DFT results

Formula & System & Method & Remark & Result \\
\hline
amorphous InGaZnO4 (cooled at 270 K/ps) & O vacancy (charge +1; the missing O was bonded to 2 Ga and 1 Zn; nearest metals Ga at 1.8 Å, Ga at 2.0 Å, Zn at 2.5 Å, Zn at 3.1 Å and In at 3.3 Å) & LAK on r²SCAN geometries & not checked against measurements; a learned potential made the glass; this form is never the stable one in HSE06 & standard deviation of the whole ESR pattern from In, Ga and H hyperfine splittings 50.6 mT; standard deviation of the whole ESR pattern from In, Ga and H hyperfine splittings (without the nucleus that adds most) 34.9 mT; participation ratio of the spin (as a share of a cell of about 170 atoms) 0.058 \\
amorphous indium gallium zinc oxide with an atomic ratio of In:Ga:Zn = 1:3:6 & O vacancy (charge +1; the missing O was bonded to 4 Zn; nearest metals Zn at 1.8 Å, Zn at 2.1 Å, Zn at 2.7 Å, Zn at 2.8 Å and Ga at 3.5 Å) & HSE06 on r²SCAN geometries & not checked against measurements; a learned potential made the glass; this form is never the stable one in HSE06 & standard deviation of the whole ESR pattern from In, Ga and H hyperfine splittings 11.6 mT; standard deviation of the whole ESR pattern from In, Ga and H hyperfine splittings (without the nucleus that adds most) 4.9 mT; participation ratio of the spin (as a share of a cell of about 150 atoms) 0.044 \\
amorphous In-Ga-Zn oxide (In:Ga:Zn = 1:3:2) & O vacancy (charge +1; the missing O was bonded to 2 Ga and 1 Zn; nearest metals Ga at 1.7 Å, Ga at 1.8 Å, Zn at 2.0 Å, Ga at 2.7 Å and Zn at 3.4 Å) & HSE06 on r²SCAN geometries & not checked against measurements; a learned potential made the glass; this form is never the stable one in HSE06 & standard deviation of the whole ESR pattern from In, Ga and H hyperfine splittings 67.2 mT; standard deviation of the whole ESR pattern from In, Ga and H hyperfine splittings (without the nucleus that adds most) 8.0 mT; participation ratio of the spin (as a share of a cell of about 170 atoms) 0.041 \\